Calculations on a nearest-neighbor Si_Zr–N_O pair in monoclinic zirconium dioxide (charge +2, spin 1/2, on the O site with 3 Zr at a mean 2.09 Å, about C1 symmetry, nucleus: O with 3 Zr at 2.05 to 2.13 Å, 2.66 Å from the atom with the most spin) with DD-PBE0 on HSE06 geometries yield an isotropic ¹⁷O hyperfine constant A_iso of -12.8 MHz, an anisotropic ¹⁷O hyperfine coupling constant b (A∥ = a + 2b) of -3.14 MHz, a ¹⁷O nuclear quadrupole coupling e²Qq/h of -0.85 MHz and a site spin magnetisation (Voronoi-cell integration) of 0.020 electrons.

With LAK on r2SCAN geometries, we obtain for a Ga atom (bonded to 4 O; 3.74 Å from the defect) at an O vacancy (charge +2; the missing O was bonded to 2 Ga and 1 Zn; nearest metals Ga at 2.5 Å, Zn at 2.7 Å, Ga at 2.7 Å, Ga at 2.9 Å and Ga at 3.1 Å) in amorphous In-Ga-Zn oxide (In:Ga:Zn = 1:2:1) (remark: such values missed their lab check; a learned potential made the glass) a C_Q(⁷¹Ga) of -22.8 MHz.

Calculations on Cl_C in 4H-silicon carbide (4H, hexagonal carbon site, neutral defect with 1 unpaired electron) with r2SCAN meta-GGA yield an on-site spring constant k_min of chlorine in the most compliant direction of 7.3 eV/Å², an intermediate principal on-site spring constant k_mid of chlorine of 11.1 eV/Å² and an on-site force constant of Cl along the stiffest direction of 12.3 eV/Å².

Calculations on a surface W atom (bonded to H and 10 W, and to C of the adsorbate; level with the adsorbate-free surface's top heavy atom; one of 2 alike) beside intact adsorbed tricarbonyl(1,3-cyclohexadiene)ruthenium on bare W(110) (coverage 0.88 per nm²) with r2SCAN on r2SCAN+rVV10 geometries (remark: partly dissociated, with a bond stretched by over 18%) yield a net Bader charge of the tungsten atom in the ground state of 0.14 e, a net Bader charge of the core-ionized tungsten atom, core-hole charge included of -0.45 e and a range of initial-state W 4f7/2 core-level shifts among like atoms (max − min) of 0.11 eV.

Calculations on a substrate-free HfO2 film 6 cation layers thick, cut parallel to the (001) plane of the monoclinic P21/c crystal (dopants in the second cation layer: 1 Be for Hf and 1 O vacancy in a bare 2×1 cell of 53 Å²) with r2SCAN on r2SCAN+rVV10 geometries (remark: the same calculation in r2SCAN+rVV10 missed its lab check; the doped film is only metastable with the dopants in the middle) yield a Be segregation energy relative to the film centre, negative when favourable of -0.986 eV per Be.

Calculations on Cr_i in cubic Al4Sb3As (P-43m, cubic) (chemically ordered alloy) with HSE06 hybrid DFT (remark: a lower state may be missing; spin-orbit coupling matters here, and is left out; less sure for a partly filled d or f shell; a charge may not be stable; this method missed its lab check) yield a (+2/+1) double donor level above the valence band of 0.09 eV and a (+2/+1) double donor level below the conduction band of 1.33 eV.

With HISS, we obtain for P on Si's site near the interface of SiO2 on Si(001) (model 3) (d_int = 0.3 Å (in Si, from interface #1)) (remark: one site in one model; shallow levels aren't counted) a most stable defect charge state with the Fermi energy at the top of the silicon valence band of 1 e and a thermodynamically stable charge state for EF at the Si CBM of 0.00 e.

With r2SCAN meta-GGA, we obtain for a nearest-neighbor N_O–Al_Sc pair in cubic scandia (C1-symmetric defect with net charge +4) an average distance between the defect N atom and 2 neighboring O atoms of 1.329 Å, an average distance between the defect Al atom and 3 neighboring O atoms of 1.743 Å and a net integrated spin magnetization of 1 Bohr magnetons.

With HSE06 on r2SCAN geometries, we obtain for an O atom (bonded to 3 Ga; 3.14 Å from the defect) at interstitial H (charge -1; as H on metal; nearest metals Ga at 1.6 Å, Ga at 2.3 Å, Ga at 2.4 Å, Ga at 2.8 Å and Ga at 3.0 Å) in amorphous In-Ga-O with In:Ga = 1:5 (remark: such values missed their lab check; a learned potential made the glass; usually not the lowest form at this charge) a ¹⁷O quadrupole coupling constant (C_Q) of 4.73 MHz.

With r2SCAN meta-GGA, we obtain for an In atom (bonded to 6 O; 3.85 Å from the defect) at an O vacancy with one H 2.0 Å away (charge -1; as H on metal; the missing O was bonded to 3 In; the metals nearest to the vacant site are In at 1.7 Å, In at 1.7 Å, In at 2.2 Å, Ga at 3.6 Å and Ga at 3.6 Å) in amorphous In-Ga-Zn oxide (In:Ga:Zn = 3:1:2) (remark: such values missed their lab check, which had only other elements; a learned potential made the glass; metals trap two of the electrons, and in HSE06 such forms are almost never as stable as charge +1) a ¹¹⁵In nuclear quadrupole coupling constant (C_Q) of 195 MHz and an EFG asymmetry parameter η of 0.81.

With HSE06-D3(BJ) on r2SCAN+rVV10 geometries, we obtain for the ZrSSe/HfSe2 heterobilayer (ZrSSe on top, ordered S-Zr-Se from the bottom) at the midpoint between the AbC AbC and AbC BcA stackings (stacking written from the bottom layer up, anion sites capitalized, lattice mismatch fully accommodated by strain) (remark: not checked against measurements) an electrostatic potential difference (vacuum above minus vacuum below) of -79.9 mV.

With DFT-LDA, we obtain for polar orthorhombic ZrO2 (space group Pca2_1) with 3.12% of the cations replaced by Ge and 3.12% by Sn (no applied stress, Zr30GeSnO64 quasirandom supercell (one configuration), homogeneous reversal via polar-spacer layer interchange) (remark: not checked against measurements) a ferroelectric switching barrier of 25.0 meV per formula unit, an energy difference between the reversed and initial states at fixed dopant positions of 0.8 meV per formula unit and a spontaneous polarisation along c, taken as half the switched charge of 51.3 μC/cm².

With ωB97X-D3(BJ), we obtain for the gas-phase protolysis W((CH3)3CN)2(N(CH3)2)2 + N2H4 → W((CH3)3CN)2(N(CH3)2)(NH2NH) + HN(CH3)2 an entropy of activation at 298 K and 1 bar (singlet pathway, from separated reactants) of -198.9 J/(mol K) and a ZPE contribution to ΔH‡ relative to the separated reactants on the singlet surface of -2.1 kJ/mol.

Calculations on the aqueous cleavage of the Si-H bond of Si(CH3)3-H (a cluster model of hydrogen-rich SiC or SiCO) by HF (adduct-free direct pathway, 1 M etchant, 3 added explicit waters) with DLPNO-CCSD(T)/CBS//B3LYP-D4 plus ωB97M-V/SMD solvation (remark: this method missed its lab check) yield an overall free-energy barrier ΔG‡ (25 °C, largest climb from the reactants or any earlier minimum) of 141.8 kJ/mol and a log10 of the Eyring rate constant per bond (s⁻¹) at 25 °C and 1 M etchant of -12.1.

With a mean-field microkinetic model on rev-vdW-DF2 (worse than guessing on published processes), we obtain for thermal ALD of MoSi2 on Mo/Si-terminated tetragonal MoSi2(110) from MoCl5, then SiCl4, then H2 (doses: 10 Pa for 2 s then 100 Pa for 10 s then 100 Pa for 10 s, with 5 s purges) (remark: this model missed its lab check; by-products leave only because the model's crowding weakens their binding; self-limited growth, off the film's composition) a net Mo growth per cycle at 300 °C of 0.51 atoms/nm², a net Si growth per cycle at 300 °C of 0.00 atoms/nm², a net Mo growth per cycle at 400 °C of 0.56 atoms/nm² and a net Si growth per cycle at 400 °C of 0.00 atoms/nm².

Calculations on the gas-phase ligand-exchange reaction MoBr4 + SiH(CH3)3 → MoHBr3 + SiBr(CH3)3 with transition-state theory with Eckart tunneling on ωB97M-V//ωB97X-D3(BJ) (remark: not checked against measurements) yield a log10 of the reaction efficiency k/k_coll at 100 °C in the high-pressure limit of -14.5, a log10 of the reaction efficiency k/k_coll at 200 °C in the high-pressure limit of -12.6, a log10 of the reaction efficiency k/k_coll at 300 °C in the high-pressure limit of -11.3 and a log10 of the reaction efficiency k/k_coll at 400 °C in the high-pressure limit of -10.3.

Calculations on a single Ag adatom on monolayer WS2 under 3% of biaxial tension with DFT (PBEsol) (remark: the same calculation in r2SCAN+rVV10 missed its lab check on barriers) yield a ΔE_hop, easy direction of 0.072 eV.

With HSE06-D3//r2SCAN+rVV10, we obtain for AlMe2(OiPr) adsorbed on Ge(100)-(2×1), with one OH and one H on each dimer, and every OH on the same side of the row (intact molecule, surface coverage 0.78 nm^-2) (remark: not checked against measurements; counts from the monomer, though the vapour can be largely dimers) a ΔE_ads (negative means binding) of -1.94 eV.

With rev-vdW-DF2, we obtain for the band of the antisymmetric Si-O stretch of O bonded to two Si (one mode per cell) at the reacting site after the step O-H* + SiMe3(NMe2) → O-SiMe3* + HNMe2 on α-cristobalite SiO2(101) with 2.4 OSiMe3 and 2.4 OH per nm² (1.6 nm² cell) (remark: such values missed their lab check in r2SCAN+rVV10; one of several forms of this termination; the product may have lower forms) a harmonic vibrational wavenumber ν̃ of 1035 cm⁻¹.

With DLPNO-CCSD(T)/CBS//B3LYP-D4 plus ωB97M-V/SMD solvation, we obtain for aqueous Si-Si bond oxidation by H2O2 with added HF in the SiF3-SiH3 cluster used to model silicon (nonconcerted oxidation, 3 additional explicit H₂O, 1 M preformed etchant complex) (remark: this method missed its lab check; the change with temperature is unreliable) a per-bond log10 TST rate (rate in s⁻¹) for 1 M preassociated etchant at T = 80 °C of 1.7.

With DFT (PBEsol), we obtain for diffusion of the Si self-interstitial along the Σ9 (221)[1-10] symmetric tilt grain boundary in fluorite CoSi2 (remark: not checked against measurements; the defect's lowest form includes an antisite, and might come apart) a defect formation energy at the boundary minus that of the same defect in bulk CoSi2 of -0.41 eV.

With HSE06 hybrid DFT, we obtain for Sb_La in A-lanthana (charge -1, spin 1/2, about Cs symmetry, nucleus: O with 1 Sb at 2.16 Å and 3 La at 2.34 to 2.48 Å, 2.16 Å from the atom with the most spin, mean of 2 alike) (remark: this charge is never the stable one) a p contribution to the site's PAW-sphere spin magnetisation of 0.060 electrons.

With HSE06 hybrid DFT, we obtain for La on Hf's site next to Y on Zr's site in HfZrO4 (Pc) (polar orthorhombic phase, Hf and Zr in alternate (001) planes, charge -1, spin 1/2, about C1 symmetry, nucleus: Zr with 7 O at 2.04 to 2.22 Å, 3.19 Å from the atom with the most spin) (remark: this charge is never the stable one; the defect's images may have set the spin's place) a CQ(⁹¹Zr) of 19.0 MHz, an EFG asymmetry parameter η of 0.55, a site spin magnetisation (Voronoi-cell integration) of -0.006 electrons, a net s-electron spin within the atom's projector augmented-wave sphere of -0.001 electrons and a d-orbital spin population in the atom's PAW sphere of -0.005 electrons.

With DFT (PBEsol), we obtain for tungsten as a solute on the (0001) face of hexagonal Ru (ruthenium) (P63/mmc, hexagonal) (unreconstructed vicinal (01-19) surface, close-packed A-type step (square microfacet), alternating A and B steps, average terrace width 10.5 Å, one W per 8.1 Å of step length, relative to W substituting for a surface-layer Ru atom at the terrace center) (remark: not checked against measurements) a site energy for substitution of a step-edge Ru atom of 0.24 eV, a site energy E_site of an impurity substituting for an outermost-layer Ru atom at the bottom of the step of -0.24 eV, a site energy E_site as an adatom attached to the step edge (bulk reference for the extra host Ru atom) of 0.54 eV and a relative energy of the adatom-on-terrace configuration (additional Ru atom taken at the bulk energy per atom) of 1.96 eV.